Within DFT (r2SCAN), Zn2GeS4 (I-42m, tetragonal) (remark: signs depend on the cell's orientation) is found to have a piezoelectric modulus e14 of 0.08 C/m² and a piezoelectric modulus e36 of 0.18 C/m².

Within r2SCAN+rVV10 and r2SCAN, 3R-tungsten diselenide (R3m, rhombohedral) (remark: signs depend on the cell's orientation) is found to have a piezoelectric modulus e15 of 0.03 C/m², a piezoelectric modulus e22 of -0.35 C/m², a piezoelectric modulus e31 of 0.00 C/m² and a piezoelectric modulus e33 of 0.08 C/m².

Within DFT (r2SCAN), ScYBa2O5 (Cmc2_1, orthorhombic) (remark: signs depend on the cell's orientation) is found to have a piezoelectric modulus e15 of 0.27 C/m², a piezoelectric modulus e24 of 0.15 C/m², a piezoelectric modulus e31 of 0.35 C/m², a piezoelectric modulus e32 of 0.20 C/m² and a piezoelectric modulus e33 of 0.95 C/m².

NiAg2GeS4 (P1, triclinic) was studied in r2SCAN and PBEsol+U (remark: signs depend on the cell's orientation), where its piezoelectric modulus e31 equals 0.01 C/m², its piezoelectric modulus e32 equals 0.03 C/m², its piezoelectric modulus e33 equals -0.06 C/m², its piezoelectric modulus e34 equals 0.02 C/m², its piezoelectric modulus e35 equals 0.00 C/m² and its piezoelectric modulus e36 equals 0.03 C/m².

Within r2SCAN+rVV10 and r2SCAN, SnCdAg2Se2S2 (C2, monoclinic) (remark: signs depend on the cell's orientation) is found to have a piezoelectric modulus e34 of -0.22 C/m² and a piezoelectric modulus e36 of -0.21 C/m².

Within r2SCAN+rVV10 and PBEsol+U, MnZn4Te5 (Cm, monoclinic) (remark: signs depend on the cell's orientation) is found to have a piezoelectric modulus e11 of -0.04 C/m², a piezoelectric modulus e12 of 0.03 C/m², a piezoelectric modulus e13 of 0.02 C/m², a piezoelectric modulus e15 of -0.01 C/m², a piezoelectric modulus e24 of 0.03 C/m² and a piezoelectric modulus e26 of 0.02 C/m².

Within r2SCAN+rVV10 and r2SCAN, BeCdTe2 (P-4m2, tetragonal) (remark: signs depend on the cell's orientation) is found to have a piezoelectric modulus e15 of -0.01 C/m² and a piezoelectric modulus e31 of 0.01 C/m².

Within DFT (r2SCAN), AlLaBaO4 (P2_12_12_1, orthorhombic) (remark: signs depend on the cell's orientation) is found to have a piezoelectric modulus e14 of -0.07 C/m², a piezoelectric modulus e25 of -0.13 C/m² and a piezoelectric modulus e36 of -0.01 C/m².

CoBa2Si2O7 (P-42_1m, tetragonal) was studied in r2SCAN+U and HSE06 (remark: signs depend on the cell's orientation), where its piezoelectric modulus e14 equals 0.07 C/m² and its piezoelectric modulus e36 equals -0.08 C/m².

Within DFT (r2SCAN), Al2La2GeS8 (Cmc2_1, orthorhombic) (remark: signs depend on the cell's orientation) is found to have a piezoelectric modulus e15 of 0.02 C/m², a piezoelectric modulus e24 of 0.20 C/m², a piezoelectric modulus e31 of 0.03 C/m², a piezoelectric modulus e32 of 0.08 C/m² and a piezoelectric modulus e33 of 0.73 C/m².

Within r2SCAN+rVV10 and r2SCAN, silver tungsten sulfide (P-42m, tetragonal) (remark: signs depend on the cell's orientation) is found to have a piezoelectric modulus e14 of 0.03 C/m² and a piezoelectric modulus e36 of 0.03 C/m².

V3InO8 (P1, triclinic) was studied in r2SCAN+U and HSE06 (remark: signs depend on the cell's orientation), where its piezoelectric modulus e31 equals 0.33 C/m², its piezoelectric modulus e32 equals -0.16 C/m², its piezoelectric modulus e33 equals -0.30 C/m², its piezoelectric modulus e34 equals -0.10 C/m², its piezoelectric modulus e35 equals -0.03 C/m² and its piezoelectric modulus e36 equals 0.00 C/m².